{"compound": "a 2-atom Ir cluster on α-cristobalite SiO2(101) with 4.9 F per nm²", "system": "unreacted with the surface", "method": "DFT-PBEsol", "remark": "the same calculation in r2SCAN+rVV10 missed its lab check; rests on an intact structure that is metastable against reacting with the surface", "energy of the heaped or upright form less the flat-lying form [eV]": 0.23}
{"compound": "monoclinic HfO2", "space_group": "P21/c", "system": "La on Hf's site next to a vacancy of O, on the O site with 3 Hf neighbours at a mean 2.08 Å, net spin 0 μB at charge +1 and 1 μB at charge 0", "method": "r²SCAN + one-dimensional multiphonon theory with HSE06 coupling", "remark": "the host also self-traps holes; other routes probably dominate; such values missed their lab check badly, and real capture can be far faster", "direct nonradiative multiphonon hole capture cross section at room temperature, initial charge state 0 [cm²]": 1.1e-24}
{"compound": "clean Mo(110)", "system": "full inhibitor layer of tris(dimethylamino)(methyl)silane (bound by SiMe(NMe2)3 → SiC5H15N2* + C2H6N*), 1.54 nm² cell, 1.3 molecules per nm²", "method": "r²SCAN+rVV10", "largest pinhole diameter after desorption of the least strongly bound molecule [Å]": 7.1, "A_vdW/A_surface, with A_vdW the area covered by the molecules' van der Waals spheres": 0.91, "maximum opening diameter [Å]": 1.2, "average elevation of the molecules' outermost atoms above the surface [Å]": 4.7}
{"compound": "tetragonal (P42/nmc) ZrO2 with Ga on 6.25% of the cation sites and compensating vacancies on 1.56% of the O sites", "system": "clamped to the polar phase's (111) plane at -1% biaxial strain, in its own lowest orientation, one quasi-random Zr30Ga2O63 cell", "method": "DFT-PBEsol", "remark": "not checked against measurements", "average high-frequency dielectric constant ε_∞": 5.48}
{"compound": "tetragonal perovskite PbTiO3", "system": "chromium-for-lead substitution", "method": "DFT-r2SCAN", "chromium Bader net charge at a total defect charge of +3 [e]": 2.11, "chromium Bader net charge at a total defect charge of +1 [e]": 1.84, "chromium Bader net charge at a total defect charge of 0 [e]": 1.41}
{"compound": "ZnInGaO4", "space_group": "R3m, no. 160", "system": "bismuth-for-zinc substitution", "method": "r²SCAN with HSE06 band edges", "0–0 transition energy for electron capture starting from charge state +2 [eV]": 1.93, "reorganisation energy λ for electron capture by a centre of charge +2 [eV]": 0.70, "mean phonon energy E_ph for capture of an electron by the +2 charge state [meV]": 65, "lower bound on the HR factor for electron capture at charge +2": 10.7, "classical barrier for nonradiative electron capture in the +2 charge state [eV]": 0.54, "300 K emission peak width (FWHM) for capture of a CBM electron by the +2 charge state [eV]": 0.55}
{"compound": "gaseous TaCl3Br2⁺", "system": "doublet, rearranged, cation of: dibromotrichlorotantalum", "method": "ωB97X-D3(BJ)", "shortest Ta–Cl interatomic distance [Å]": 2.205, "shortest Ta–Br interatomic distance [Å]": 2.521}
{"compound": "a-In–Ga–Zn–O with cation ratio In:Ga:Zn = 5:1:3", "system": "In atom (bonded to 4 O at 2.02 to 2.18 Å), defect-free, quenched sample 3", "method": "HSE06 on r²SCAN geometries", "remark": "such values missed their lab check, which had only other elements; a learned potential made the glass", "nuclear quadrupole interaction constant C_Q(¹¹⁵In) [MHz]": -303}
{"compound": "Cu2HfIn", "space_group": "Fm-3m", "system": "(110) top surface, current in that plane and perpendicular to [1-10], single crystal with fully diffuse surfaces", "method": "r²SCAN + a Boltzmann size-effect model", "remark": "not checked against measurements; its bulk resistivity comes from a calculation that missed its lab check", "295 K resistivity of a square nanowire, 5 nm × 5 nm cross-section [micro-ohm cm]": 29.1, "295 K resistivity of a square nanowire, 10 nm × 10 nm cross-section [micro-ohm cm]": 21.3, "295 K resistivity of a square nanowire, 20 nm × 20 nm cross-section [micro-ohm cm]": 17.1}
{"compound": "CuBi", "space_group": "Pmma, no. 51", "system": "r2SCAN structure, axes b < a < c", "method": "DFT-PBEsol", "remark": "without dispersion, so weakly bound layers or chains may lie too far apart", "resistivity–mean free path product for transport along a, constant-λ approximation [×10⁻¹⁶ Ω m²]": 11.9, "ρλ along the b axis at constant λ [×10⁻¹⁶ Ω m²]": 16.6, "resistivity–mean free path product for transport along c, constant-λ approximation [×10⁻¹⁶ Ω m²]": 83.1, "resistivity-mean free path product ρλ in the constant-λ approximation (from the orientationally averaged conductivity) [×10⁻¹⁶ Ω m²]": 19.2}
{"compound": "adsorbed B2H6 on a hydroxylated wurtzite ZnO(10-10) slab with 3.0 terminal OH, 3.0 bridging OH and 3.0 H2O per square nanometre", "system": "coverage 0.75 per nm², reacted: 1 of its B on 1 O, rearranged, and in the adsorbate 1 B-H bond opened, and in the surface 1 O-H bond opened and 1 O-H bond formed", "method": "ωB97M-V//r²SCAN+rVV10", "remark": "not checked against measurements; other products may be lower", "reactive adsorption energy from the gas (negative if exothermic) [eV]": -0.82}
{"compound": "breaking of the Ge-Si bond in a cluster model of SiGe, Ge(OH)2F-SiH3, on reaction with HF in the aqueous phase", "system": "3 further explicit waters, etchant at 1 mol/L, an alternative to the lowest path found, direct path with no adduct", "method": "LC-ωPBE-D3(BJ)/SMD//B3LYP-D4", "remark": "this method missed its lab check; ωB97M-V's barriers for Ge and SiGe are far above those from measured etch rates", "Gibbs free energy barrier at 25 °C (largest rise from the reactants or any preceding minimum) [kJ/mol]": 201.4}
{"compound": "surface reaction Ir(CH2CHCH2)2(ads) + H(ads) → Ir(CH2CHCH2)(ads) + CH3CHCH2(ads) on Al/Ir-terminated IrAl(110)", "method": "rev-vdW-DF2", "remark": "the path may not begin at the reactant's pose", "iridium-carbon distance in the activated complex (bond being broken) [Å]": 2.41, "length of the forming C-H bond in the transition state [Å]": 1.39, "absolute value of the transition-state imaginary frequency, frozen slab [1/cm]": 763, "net atomic Bader charges summed over the adsorbate in the transition state [e]": -0.83, "zero-point energy correction to the forward activation energy [eV]": 0.02}
{"compound": "reaction Al(N(CH3)2)(Cp)* → Al(N(CH3)2)* + (Cp)* on Al-terminated Al3Ta(110)", "method": "harmonic transition-state theory on rev-vdW-DF2", "remark": "this method missed its lab check on barriers", "log10 of the forward rate constant in s⁻¹ at 200 °C": -0.7, "log10 of the forward rate constant in s⁻¹ at 300 °C": 1.6, "log10 of the forward rate constant in s⁻¹ at 400 °C": 3.3, "300 °C reverse rate constant per site at unit coverages, log10(k/s⁻¹)": 7.0}
{"compound": "AlH(N(CH3)2)2 on the Al/Co-terminated CoAl(110) surface", "method": "detailed balance with unit sticking on optB88-vdW//rev-vdW-DF2", "remark": "the same calculation in rev-vdW-DF2 missed its lab check on binding energies; some starts fell apart, so it may be short-lived", "log₁₀ of the desorption rate coefficient in s⁻¹ at 200 °C": -14.9, "log₁₀ of the desorption rate coefficient in s⁻¹ at 300 °C": -8.9, "log₁₀ of the desorption rate coefficient in s⁻¹ at 400 °C": -4.8}
{"compound": "perovskite-structured RbTaO3", "system": "stress-free, space group Amm2, pseudocubic axes a ≤ b ≤ c", "method": "DFT-PBEsol", "remark": "not checked against measurements; its symmetry isn't settled; one mode may be slightly unstable", "⟨B–X–B⟩ angle (B = octahedral cation, X = bridging anion) [deg]": 176.1}